Calculated properties

formula  space group  case  theory  largest shift of a host atom [Å]
La7Ir3  P6_3mc  neutral La vacancy (site 3 of 3), simulation box of 40 atoms  r2SCAN  0.334